Relaxed structures from a DFT study of atomic H adsorbed on Ir(111) precovered with 2.5 hfac per nm²

They can include metastable forms and reference structures, such as a clean host or a free molecule. Learned potentials proposed many of the starting structures, and made any amorphous part.

A slab (C20F24H5Ir150O8), relaxed in rev-vdW-DF2 with the first 100 atoms held:
207
Lattice="13.643 0 0 -6.8215 11.8152 0 0 0 30" pbc="T T F"
Ir 1.364 0.788 6
Ir 4.093 0.788 6
Ir 6.821 0.788 6
Ir 9.55 0.788 6
Ir 12.279 0.788 6
Ir 0 3.151 6
Ir 2.729 3.151 6
Ir 5.457 3.151 6
Ir 8.186 3.151 6
Ir 10.914 3.151 6
Ir -1.364 5.514 6
Ir 1.364 5.514 6
Ir 4.093 5.514 6
Ir 6.822 5.514 6
Ir 9.55 5.514 6
Ir -2.729 7.877 6
Ir 0 7.877 6
Ir 2.729 7.877 6
Ir 5.457 7.877 6
Ir 8.186 7.877 6
Ir -4.093 10.24 6
Ir -1.364 10.24 6
Ir 1.364 10.24 6
Ir 4.093 10.24 6
Ir 6.822 10.24 6
Ir 0 0 8.228
Ir 2.729 0 8.228
Ir 5.457 0 8.228
Ir 8.186 0 8.228
Ir 10.914 0 8.228
Ir -1.364 2.363 8.228
Ir 1.364 2.363 8.228
Ir 4.093 2.363 8.228
Ir 6.822 2.363 8.228
Ir 9.55 2.363 8.228
Ir -2.729 4.726 8.228
Ir 0 4.726 8.228
Ir 2.729 4.726 8.228
Ir 5.457 4.726 8.228
Ir 8.186 4.726 8.228
Ir -4.093 7.089 8.228
Ir -1.364 7.089 8.228
Ir 1.364 7.089 8.228
Ir 4.093 7.089 8.228
Ir 6.821 7.089 8.228
Ir -5.457 9.452 8.228
Ir -2.729 9.452 8.228
Ir 0 9.452 8.228
Ir 2.729 9.452 8.228
Ir 5.457 9.452 8.228
Ir 0 1.575 10.456
Ir 2.729 1.575 10.456
Ir 5.457 1.575 10.456
Ir 8.186 1.575 10.456
Ir 10.914 1.575 10.456
Ir -1.364 3.938 10.456
Ir 1.364 3.938 10.456
Ir 4.093 3.938 10.456
Ir 6.822 3.938 10.456
Ir 9.55 3.938 10.456
Ir -2.729 6.301 10.456
Ir 0 6.301 10.456
Ir 2.729 6.301 10.456
Ir 5.457 6.301 10.456
Ir 8.186 6.301 10.456
Ir -4.093 8.665 10.456
Ir -1.364 8.665 10.456
Ir 1.364 8.665 10.456
Ir 4.093 8.665 10.456
Ir 6.821 8.665 10.456
Ir -5.457 11.027 10.456
Ir -2.729 11.027 10.456
Ir 0 11.027 10.456
Ir 2.729 11.027 10.456
Ir 5.457 11.027 10.456
Ir 1.364 0.788 12.684
Ir 4.093 0.788 12.684
Ir 6.821 0.788 12.684
Ir 9.55 0.788 12.684
Ir 12.279 0.788 12.684
Ir 0 3.151 12.684
Ir 2.729 3.151 12.684
Ir 5.457 3.151 12.684
Ir 8.186 3.151 12.684
Ir 10.914 3.151 12.684
Ir -1.364 5.514 12.684
Ir 1.364 5.514 12.684
Ir 4.093 5.514 12.684
Ir 6.822 5.514 12.684
Ir 9.55 5.514 12.684
Ir -2.729 7.877 12.684
Ir 0 7.877 12.684
Ir 2.729 7.877 12.684
Ir 5.457 7.877 12.684
Ir 8.186 7.877 12.684
Ir -4.093 10.24 12.684
Ir -1.364 10.24 12.684
Ir 1.364 10.24 12.684
Ir 4.093 10.24 12.684
Ir 6.822 10.24 12.684
Ir 2.732 0.01 14.93
Ir 10.905 0.003 14.918
Ir 13.634 0.006 14.918
Ir 1.362 2.36 14.92
Ir 4.079 2.367 14.92
Ir 6.822 2.365 14.888
Ir 9.554 2.359 14.891
Ir 12.276 2.358 14.875
Ir -2.728 4.745 14.906
Ir 0.012 4.721 14.9
Ir 2.728 4.715 14.889
Ir 5.45 4.722 14.898
Ir 8.183 4.742 14.901
Ir -4.098 7.101 14.905
Ir -1.374 7.092 14.925
Ir 1.377 7.092 14.924
Ir 4.083 7.078 14.905
Ir 6.834 7.101 14.922
Ir -5.453 9.45 14.9
Ir -2.72 9.455 14.949
Ir 0.003 9.457 14.931
Ir 2.726 9.46 14.917
Ir 5.472 9.457 14.917
Ir -1.367 11.809 14.899
Ir 1.359 11.801 14.921
Ir -1.366 3.941 17.039
Ir -0.002 6.272 17.043
Ir 4.12 8.655 17.04
Ir -5.46 11.024 17.042
Ir -0.025 1.581 17.078
Ir 2.745 1.57 17.116
Ir 5.486 1.625 17.059
Ir 8.18 1.587 17.063
Ir 6.829 3.903 17.088
Ir 9.551 3.895 17.053
Ir -2.709 6.258 17.099
Ir 2.764 6.314 17.099
Ir 5.464 6.316 17.069
Ir -4.11 8.669 17.148
Ir 1.374 8.667 17.112
Ir 6.813 8.678 17.139
Ir -2.74 11.033 17.094
Ir 2.713 11.04 17.124
Ir 10.918 1.587 17.175
Ir 1.349 3.932 17.151
Ir 4.085 3.96 17.202
Ir -1.317 8.647 17.164
Ir 5.433 11.019 17.169
Ir -0.038 11.06 17.214
Ir 8.251 6.284 17.262
H 6.871 5.532 18.151
O -0.557 1.805 19.021
O 3.072 5.929 19.044
O -3.139 6.144 19.049
O -2.285 11.13 19.024
C 11.809 1.285 19.096
C 3.305 4.575 19.115
C -0.972 10.715 19.129
O 2.465 1.524 19.194
C 1.908 3.865 19.227
C 9.219 6.618 19.155
C -4.35 8.172 19.222
O 1.313 8.448 19.189
C -0.995 9.152 19.245
O 2.865 10.764 19.192
C 5.135 11.548 19.248
O 7.008 8.947 19.253
C 1.971 2.514 19.78
H 1.245 4.51 19.82
H -3.458 8.435 19.802
C 0.198 8.501 19.757
C 8.14 8.852 19.777
C 3.974 10.845 19.766
H 6.033 11.343 19.845
H -1.854 8.88 19.871
F 6.58 0.959 20.13
F 11.083 3.339 20.089
F 8.353 4.63 20.2
F 5.358 5.099 20.218
F 9.778 1.598 20.35
C 11.071 1.999 20.25
C 4.251 4.34 20.308
F 4.639 3.048 20.409
C 8.605 5.939 20.402
C -0.426 11.457 20.37
F -0.584 6.544 20.781
F 7.445 6.538 20.773
F 0.746 10.945 20.8
F 4.712 8.903 20.879
F -4.395 10.583 20.908
C 0.095 7.689 21.07
C -5.276 9.579 21.125
C 4.063 10.07 21.11
C 1.492 2.221 21.232
F 0.842 1.048 21.304
F 11.663 1.731 21.438
F 9.457 6.03 21.447
F -1.304 11.35 21.396
F 3.626 4.675 21.467
F 1.291 7.359 21.559
F 2.858 9.781 21.608
F 7.24 10.091 21.627
F 0.675 3.195 21.675
F -0.599 8.36 22.008
F -4.737 8.745 22.036
F 4.743 10.774 22.03
F 2.557 2.147 22.055

A slab (C20F24H5Ir150O8), relaxed in rev-vdW-DF2 with the first 100 atoms held:
207
Lattice="13.643 0 0 -6.8215 11.8152 0 0 0 30" pbc="T T F"
Ir 1.364 0.788 6
Ir 4.093 0.788 6
Ir 6.821 0.788 6
Ir 9.55 0.788 6
Ir 12.279 0.788 6
Ir 0 3.151 6
Ir 2.729 3.151 6
Ir 5.457 3.151 6
Ir 8.186 3.151 6
Ir 10.914 3.151 6
Ir -1.364 5.514 6
Ir 1.364 5.514 6
Ir 4.093 5.514 6
Ir 6.822 5.514 6
Ir 9.55 5.514 6
Ir -2.729 7.877 6
Ir 0 7.877 6
Ir 2.729 7.877 6
Ir 5.457 7.877 6
Ir 8.186 7.877 6
Ir -4.093 10.24 6
Ir -1.364 10.24 6
Ir 1.364 10.24 6
Ir 4.093 10.24 6
Ir 6.822 10.24 6
Ir 0 0 8.228
Ir 2.729 0 8.228
Ir 5.457 0 8.228
Ir 8.186 0 8.228
Ir 10.914 0 8.228
Ir -1.364 2.363 8.228
Ir 1.364 2.363 8.228
Ir 4.093 2.363 8.228
Ir 6.822 2.363 8.228
Ir 9.55 2.363 8.228
Ir -2.729 4.726 8.228
Ir 0 4.726 8.228
Ir 2.729 4.726 8.228
Ir 5.457 4.726 8.228
Ir 8.186 4.726 8.228
Ir -4.093 7.089 8.228
Ir -1.364 7.089 8.228
Ir 1.364 7.089 8.228
Ir 4.093 7.089 8.228
Ir 6.821 7.089 8.228
Ir -5.457 9.452 8.228
Ir -2.729 9.452 8.228
Ir 0 9.452 8.228
Ir 2.729 9.452 8.228
Ir 5.457 9.452 8.228
Ir 0 1.575 10.456
Ir 2.729 1.575 10.456
Ir 5.457 1.575 10.456
Ir 8.186 1.575 10.456
Ir 10.914 1.575 10.456
Ir -1.364 3.938 10.456
Ir 1.364 3.938 10.456
Ir 4.093 3.938 10.456
Ir 6.822 3.938 10.456
Ir 9.55 3.938 10.456
Ir -2.729 6.301 10.456
Ir 0 6.301 10.456
Ir 2.729 6.301 10.456
Ir 5.457 6.301 10.456
Ir 8.186 6.301 10.456
Ir -4.093 8.665 10.456
Ir -1.364 8.665 10.456
Ir 1.364 8.665 10.456
Ir 4.093 8.665 10.456
Ir 6.821 8.665 10.456
Ir -5.457 11.027 10.456
Ir -2.729 11.027 10.456
Ir 0 11.027 10.456
Ir 2.729 11.027 10.456
Ir 5.457 11.027 10.456
Ir 1.364 0.788 12.684
Ir 4.093 0.788 12.684
Ir 6.821 0.788 12.684
Ir 9.55 0.788 12.684
Ir 12.279 0.788 12.684
Ir 0 3.151 12.684
Ir 2.729 3.151 12.684
Ir 5.457 3.151 12.684
Ir 8.186 3.151 12.684
Ir 10.914 3.151 12.684
Ir -1.364 5.514 12.684
Ir 1.364 5.514 12.684
Ir 4.093 5.514 12.684
Ir 6.822 5.514 12.684
Ir 9.55 5.514 12.684
Ir -2.729 7.877 12.684
Ir 0 7.877 12.684
Ir 2.729 7.877 12.684
Ir 5.457 7.877 12.684
Ir 8.186 7.877 12.684
Ir -4.093 10.24 12.684
Ir -1.364 10.24 12.684
Ir 1.364 10.24 12.684
Ir 4.093 10.24 12.684
Ir 6.822 10.24 12.684
Ir 5.447 0.001 14.916
Ir 8.175 0.007 14.918
Ir 10.916 0.009 14.929
Ir 1.366 2.364 14.89
Ir 4.098 2.36 14.89
Ir 6.82 2.362 14.878
Ir 9.546 2.363 14.923
Ir 12.264 2.367 14.919
Ir -0.009 4.724 14.893
Ir 2.728 4.743 14.896
Ir 5.464 4.748 14.9
Ir 8.2 4.722 14.914
Ir 10.91 4.72 14.889
Ir -4.086 7.091 14.937
Ir -1.379 7.079 14.91
Ir 1.376 7.104 14.92
Ir 4.096 7.104 14.904
Ir 6.813 7.097 14.939
Ir -5.453 9.454 14.935
Ir -2.734 9.457 14.92
Ir 0.013 9.456 14.917
Ir 2.734 9.451 14.899
Ir -4.098 11.802 14.919
Ir 6.818 11.81 14.898
Ir 5.467 9.453 14.952
Ir 6.805 3.926 17.038
Ir -1.342 8.653 17.042
Ir 2.721 11.021 17.041
Ir 0.032 1.633 17.06
Ir 2.72 1.589 17.063
Ir 8.161 1.576 17.081
Ir 10.931 1.568 17.114
Ir 1.37 3.943 17.07
Ir 4.082 3.9 17.051
Ir 9.546 3.917 17.143
Ir -2.687 6.319 17.104
Ir 0.039 6.295 17.058
Ir 5.457 6.254 17.091
Ir 8.172 6.265 17.092
Ir -4.085 8.67 17.122
Ir 1.352 8.656 17.143
Ir -2.743 11.043 17.121
Ir 5.441 11.033 17.092
Ir 5.455 1.583 17.177
Ir -1.358 3.965 17.2
Ir 2.75 6.269 17.214
Ir 4.072 8.665 17.15
Ir 6.857 8.663 17.169
Ir -0.024 11.017 17.169
Ir -5.498 11.069 17.208
H 8.096 6.145 18.688
O 7.623 1.805 19.022
O -2.388 5.928 19.041
O 4.979 6.082 19.023
O 5.896 11.156 19.019
C 6.348 1.279 19.098
C -2.151 4.574 19.109
C 3.698 6.579 19.122
C 7.211 10.745 19.123
O 10.654 1.517 19.192
C 10.101 3.859 19.221
C 3.817 8.13 19.214
O -4.144 8.5 19.2
O 1.551 8.95 19.248
O -2.59 10.764 19.184
C -0.32 11.543 19.25
C 7.187 9.187 19.252
C 10.16 2.509 19.776
H 9.434 4.503 19.808
H 4.717 8.352 19.799
C 8.386 8.545 19.768
C 2.681 8.832 19.772
C -1.481 10.837 19.761
H 0.578 11.339 19.846
H 6.325 8.919 19.877
F 1.061 1.022 20.09
F 5.617 3.329 20.098
F 2.774 4.604 20.142
F -0.078 5.079 20.163
C 5.607 1.989 20.253
C -1.195 4.343 20.292
C -5.882 11.515 20.346
F 4.316 1.585 20.35
F -0.83 3.047 20.412
C 3.066 5.903 20.36
F 1.929 6.536 20.743
F -4.681 11.06 20.747
F -0.754 8.88 20.858
F 3.818 10.537 20.918
F 7.286 6.903 21.065
C 8.298 7.806 21.129
C 2.917 9.55 21.124
C -1.402 10.046 21.096
C 9.669 2.222 21.224
F 9.052 1.033 21.303
F 6.199 1.715 21.44
F 3.922 5.952 21.407
F 9.429 7.157 21.418
F 6.911 11.383 21.393
F -1.793 4.713 21.453
F 8.821 3.179 21.642
F -2.614 9.754 21.58
F 1.796 10.081 21.622
F 3.432 8.7 22.034
F -0.729 10.738 22.029
F 10.725 2.191 22.063
F 8.018 8.671 22.124

A slab (C20F24H5Ir150O8), relaxed in rev-vdW-DF2 with the first 100 atoms held:
207
Lattice="13.643 0 0 -6.8215 11.8152 0 0 0 30" pbc="T T F"
Ir 1.364 0.788 6
Ir 4.093 0.788 6
Ir 6.821 0.788 6
Ir 9.55 0.788 6
Ir 12.279 0.788 6
Ir 0 3.151 6
Ir 2.729 3.151 6
Ir 5.457 3.151 6
Ir 8.186 3.151 6
Ir 10.914 3.151 6
Ir -1.364 5.514 6
Ir 1.364 5.514 6
Ir 4.093 5.514 6
Ir 6.822 5.514 6
Ir 9.55 5.514 6
Ir -2.729 7.877 6
Ir 0 7.877 6
Ir 2.729 7.877 6
Ir 5.457 7.877 6
Ir 8.186 7.877 6
Ir -4.093 10.24 6
Ir -1.364 10.24 6
Ir 1.364 10.24 6
Ir 4.093 10.24 6
Ir 6.822 10.24 6
Ir 0 0 8.228
Ir 2.729 0 8.228
Ir 5.457 0 8.228
Ir 8.186 0 8.228
Ir 10.914 0 8.228
Ir -1.364 2.363 8.228
Ir 1.364 2.363 8.228
Ir 4.093 2.363 8.228
Ir 6.822 2.363 8.228
Ir 9.55 2.363 8.228
Ir -2.729 4.726 8.228
Ir 0 4.726 8.228
Ir 2.729 4.726 8.228
Ir 5.457 4.726 8.228
Ir 8.186 4.726 8.228
Ir -4.093 7.089 8.228
Ir -1.364 7.089 8.228
Ir 1.364 7.089 8.228
Ir 4.093 7.089 8.228
Ir 6.821 7.089 8.228
Ir -5.457 9.452 8.228
Ir -2.729 9.452 8.228
Ir 0 9.452 8.228
Ir 2.729 9.452 8.228
Ir 5.457 9.452 8.228
Ir 0 1.575 10.456
Ir 2.729 1.575 10.456
Ir 5.457 1.575 10.456
Ir 8.186 1.575 10.456
Ir 10.914 1.575 10.456
Ir -1.364 3.938 10.456
Ir 1.364 3.938 10.456
Ir 4.093 3.938 10.456
Ir 6.822 3.938 10.456
Ir 9.55 3.938 10.456
Ir -2.729 6.301 10.456
Ir 0 6.301 10.456
Ir 2.729 6.301 10.456
Ir 5.457 6.301 10.456
Ir 8.186 6.301 10.456
Ir -4.093 8.665 10.456
Ir -1.364 8.665 10.456
Ir 1.364 8.665 10.456
Ir 4.093 8.665 10.456
Ir 6.821 8.665 10.456
Ir -5.457 11.027 10.456
Ir -2.729 11.027 10.456
Ir 0 11.027 10.456
Ir 2.729 11.027 10.456
Ir 5.457 11.027 10.456
Ir 1.364 0.788 12.684
Ir 4.093 0.788 12.684
Ir 6.821 0.788 12.684
Ir 9.55 0.788 12.684
Ir 12.279 0.788 12.684
Ir 0 3.151 12.684
Ir 2.729 3.151 12.684
Ir 5.457 3.151 12.684
Ir 8.186 3.151 12.684
Ir 10.914 3.151 12.684
Ir -1.364 5.514 12.684
Ir 1.364 5.514 12.684
Ir 4.093 5.514 12.684
Ir 6.822 5.514 12.684
Ir 9.55 5.514 12.684
Ir -2.729 7.877 12.684
Ir 0 7.877 12.684
Ir 2.729 7.877 12.684
Ir 5.457 7.877 12.684
Ir 8.186 7.877 12.684
Ir -4.093 10.24 12.684
Ir -1.364 10.24 12.684
Ir 1.364 10.24 12.684
Ir 4.093 10.24 12.684
Ir 6.822 10.24 12.684
Ir 8.171 0.005 14.919
Ir 10.916 0 14.889
Ir -1.365 2.379 14.896
Ir 1.367 2.383 14.904
Ir 4.105 2.357 14.9
Ir 6.82 2.357 14.892
Ir 9.541 2.365 14.898
Ir -2.721 4.742 14.918
Ir -0.001 4.741 14.9
Ir 2.718 4.73 14.924
Ir 5.472 4.732 14.925
Ir 8.175 4.718 14.913
Ir -4.082 7.096 14.931
Ir -1.365 7.087 14.903
Ir 1.373 7.092 14.947
Ir 4.1 7.094 14.936
Ir 6.819 7.097 14.93
Ir 2.727 9.447 14.9
Ir 5.453 9.437 14.924
Ir -2.743 9.456 14.923
Ir 0.001 9.461 14.928
Ir 8.175 9.451 14.921
Ir -6.818 11.811 14.891
Ir -4.096 11.809 14.873
Ir -1.367 11.811 14.918
Ir 2.725 1.577 17.039
Ir 4.088 3.908 17.043
Ir -1.368 8.658 17.043
Ir -0.01 1.537 17.05
Ir 5.441 1.564 17.148
Ir 10.922 1.575 17.07
Ir 1.381 3.893 17.099
Ir 6.849 3.939 17.102
Ir 9.595 3.92 17.056
Ir -2.727 6.293 17.137
Ir -0.017 6.302 17.149
Ir 5.459 6.306 17.116
Ir 8.209 6.277 17.083
Ir 1.35 8.669 17.09
Ir 6.806 8.68 17.131
Ir -2.752 11.034 17.078
Ir 0.017 11.021 17.113
Ir 5.447 11.041 17.065
Ir 2.761 11.082 17.06
Ir 8.191 1.598 17.202
Ir -1.336 3.906 17.211
Ir 2.767 6.282 17.164
Ir -4.112 8.667 17.171
Ir 4.052 8.7 17.217
Ir -5.455 11.043 17.176
H 8.248 6.106 18.672
O 7.148 3.555 19.042
O 0.888 3.731 19.029
O 1.799 8.774 19.02
O -3.279 11.268 19.02
C 7.39 2.204 19.111
C -0.396 4.223 19.122
C 3.11 8.356 19.129
C -4.558 10.753 19.097
C 5.998 1.488 19.225
C -0.283 5.775 19.214
O 5.392 6.094 19.193
O -2.553 6.586 19.242
C 3.082 6.793 19.245
O 6.94 8.459 19.212
C -4.418 9.199 19.247
O -0.257 10.965 19.19
C 6.07 0.138 19.779
H 5.334 2.13 19.82
H 0.612 6.002 19.804
C 4.276 6.144 19.758
C -1.423 6.475 19.77
C 8.053 8.521 19.779
H -3.521 8.988 19.843
H 2.22 6.524 19.869
F 1.526 1.006 20.053
F 12.324 2.247 20.14
F 3.864 10.408 20.13
F 9.452 2.733 20.175
C -5.289 11.485 20.247
C 8.349 1.974 20.293
F 8.74 0.683 20.396
C -1.031 3.546 20.358
C 3.652 9.096 20.374
F 7.068 11.072 20.376
F -2.171 4.176 20.736
F 3.515 4.177 20.779
F 4.808 8.565 20.822
F -0.286 8.179 20.915
F 8.827 6.636 20.988
C 4.175 5.333 21.072
C -1.193 7.196 21.121
C 8.142 7.792 21.152
C -1.216 11.658 21.235
F -1.874 10.491 21.308
F -0.179 3.599 21.408
F 2.759 9.01 21.389
F -4.674 11.255 21.43
F 7.743 2.316 21.459
F 5.371 5.023 21.572
F 6.938 7.492 21.644
F -2.313 7.735 21.612
F 4.804 0.821 21.693
F 3.462 5.995 22.004
F -0.686 6.347 22.036
F -0.141 11.572 22.044
F -4.85 8.552 22.051

A slab (C20F24H5Ir150O8), relaxed in rev-vdW-DF2 with the first 100 atoms held:
207
Lattice="13.643 0 0 -6.8215 11.8152 0 0 0 30" pbc="T T F"
Ir 1.364 0.788 6
Ir 4.093 0.788 6
Ir 6.821 0.788 6
Ir 9.55 0.788 6
Ir 12.279 0.788 6
Ir 0 3.151 6
Ir 2.729 3.151 6
Ir 5.457 3.151 6
Ir 8.186 3.151 6
Ir 10.914 3.151 6
Ir -1.364 5.514 6
Ir 1.364 5.514 6
Ir 4.093 5.514 6
Ir 6.822 5.514 6
Ir 9.55 5.514 6
Ir -2.729 7.877 6
Ir 0 7.877 6
Ir 2.729 7.877 6
Ir 5.457 7.877 6
Ir 8.186 7.877 6
Ir -4.093 10.24 6
Ir -1.364 10.24 6
Ir 1.364 10.24 6
Ir 4.093 10.24 6
Ir 6.822 10.24 6
Ir 0 0 8.228
Ir 2.729 0 8.228
Ir 5.457 0 8.228
Ir 8.186 0 8.228
Ir 10.914 0 8.228
Ir -1.364 2.363 8.228
Ir 1.364 2.363 8.228
Ir 4.093 2.363 8.228
Ir 6.822 2.363 8.228
Ir 9.55 2.363 8.228
Ir -2.729 4.726 8.228
Ir 0 4.726 8.228
Ir 2.729 4.726 8.228
Ir 5.457 4.726 8.228
Ir 8.186 4.726 8.228
Ir -4.093 7.089 8.228
Ir -1.364 7.089 8.228
Ir 1.364 7.089 8.228
Ir 4.093 7.089 8.228
Ir 6.821 7.089 8.228
Ir -5.457 9.452 8.228
Ir -2.729 9.452 8.228
Ir 0 9.452 8.228
Ir 2.729 9.452 8.228
Ir 5.457 9.452 8.228
Ir 0 1.575 10.456
Ir 2.729 1.575 10.456
Ir 5.457 1.575 10.456
Ir 8.186 1.575 10.456
Ir 10.914 1.575 10.456
Ir -1.364 3.938 10.456
Ir 1.364 3.938 10.456
Ir 4.093 3.938 10.456
Ir 6.822 3.938 10.456
Ir 9.55 3.938 10.456
Ir -2.729 6.301 10.456
Ir 0 6.301 10.456
Ir 2.729 6.301 10.456
Ir 5.457 6.301 10.456
Ir 8.186 6.301 10.456
Ir -4.093 8.665 10.456
Ir -1.364 8.665 10.456
Ir 1.364 8.665 10.456
Ir 4.093 8.665 10.456
Ir 6.821 8.665 10.456
Ir -5.457 11.027 10.456
Ir -2.729 11.027 10.456
Ir 0 11.027 10.456
Ir 2.729 11.027 10.456
Ir 5.457 11.027 10.456
Ir 1.364 0.788 12.684
Ir 4.093 0.788 12.684
Ir 6.821 0.788 12.684
Ir 9.55 0.788 12.684
Ir 12.279 0.788 12.684
Ir 0 3.151 12.684
Ir 2.729 3.151 12.684
Ir 5.457 3.151 12.684
Ir 8.186 3.151 12.684
Ir 10.914 3.151 12.684
Ir -1.364 5.514 12.684
Ir 1.364 5.514 12.684
Ir 4.093 5.514 12.684
Ir 6.822 5.514 12.684
Ir 9.55 5.514 12.684
Ir -2.729 7.877 12.684
Ir 0 7.877 12.684
Ir 2.729 7.877 12.684
Ir 5.457 7.877 12.684
Ir 8.186 7.877 12.684
Ir -4.093 10.24 12.684
Ir -1.364 10.24 12.684
Ir 1.364 10.24 12.684
Ir 4.093 10.24 12.684
Ir 6.822 10.24 12.684
Ir 10.905 0 14.902
Ir -1.366 2.37 14.891
Ir 1.369 2.354 14.872
Ir 4.101 2.353 14.889
Ir 6.806 2.377 14.926
Ir 9.546 2.381 14.898
Ir -2.728 4.725 14.927
Ir -0.003 4.73 14.886
Ir 2.737 4.72 14.885
Ir 5.45 4.732 14.92
Ir 8.184 4.726 14.925
Ir -4.075 7.096 14.929
Ir -1.357 7.079 14.922
Ir 1.36 7.099 14.923
Ir 4.087 7.107 14.912
Ir 6.828 7.095 14.925
Ir -5.444 9.445 14.901
Ir -2.724 9.446 14.916
Ir 5.46 9.437 14.923
Ir 0.009 9.454 14.928
Ir 2.711 9.462 14.906
Ir -4.088 11.786 14.915
Ir 1.357 11.812 14.904
Ir 6.826 11.804 14.886
Ir -1.365 11.807 14.957
Ir 8.208 1.599 17.048
Ir 1.384 3.893 17.035
Ir 2.73 6.255 17.04
Ir 5.443 11.07 17.038
Ir -0.003 1.569 17.056
Ir 2.672 1.559 17.05
Ir 5.466 1.591 17.085
Ir 10.923 1.591 17.068
Ir 9.534 3.927 17.142
Ir 0.025 6.251 17.086
Ir 5.438 6.297 17.099
Ir 8.202 6.317 17.053
Ir -1.36 8.643 17.095
Ir 4.081 8.655 17.071
Ir 6.807 8.676 17.082
Ir -2.744 11.04 17.118
Ir 0.007 11.036 17.115
Ir -1.343 3.917 17.176
Ir 4.071 3.888 17.192
Ir 6.804 3.995 17.221
Ir -2.739 6.271 17.198
Ir -4.057 8.658 17.19
Ir -5.504 11.019 17.204
Ir 2.737 11.092 17.163
Ir 1.417 8.659 17.299
H -0.023 8.529 18.313
O 5.171 1.917 19.027
O -0.018 5.662 19.015
O 3.724 8.612 19.029
O 6.903 9.143 19.018
C 4.797 3.236 19.104
C -1.08 4.8 19.096
C -5.71 10.05 19.119
C -2.38 5.685 19.24
O 5.463 6.383 19.151
C 2.436 9.069 19.167
O -2.643 10.9 19.192
O 0.176 11.289 19.204
C 6.123 4.077 19.298
O 9.458 4.088 19.254
C -4.378 9.226 19.259
C 2.5 10.621 19.254
C 1.319 11.32 19.725
C 10.169 4.939 19.832
C 5.851 5.415 19.838
C -3.256 9.988 19.789
H 3.398 10.905 19.822
F 0.221 2.964 19.943
H -2.109 6.555 19.854
H -4.595 8.346 19.882
H 6.787 3.501 19.96
F 2.811 2.364 20.076
F 6.467 11.698 20.066
C 3.742 3.326 20.225
F 3.108 4.519 20.247
C -0.778 3.815 20.252
F 1.939 7.049 20.341
C -6.064 10.962 20.312
C 1.875 8.385 20.432
F 1.762 0.003 20.613
F 11.777 3.059 20.574
F 0.585 8.736 20.677
F 9.345 1.224 20.824
C 8.275 0.403 20.981
F 7.188 1.159 21.176
F -2.132 8.43 21.151
C -2.717 9.661 21.203
C 9.807 5.21 21.308
F 8.989 6.301 21.313
F 4.32 3.139 21.439
F -0.398 4.479 21.363
C 5.91 5.799 21.35
F 7.325 10.223 21.415
F 6.521 6.989 21.488
F 2.601 8.759 21.514
F -1.806 10.547 21.61
F 4.667 5.927 21.847
F 9.165 4.179 21.863
F 6.567 4.875 22.071
F -2.765 5.509 22.055
F -3.707 9.6 22.109
F 1.661 11.464 22.078
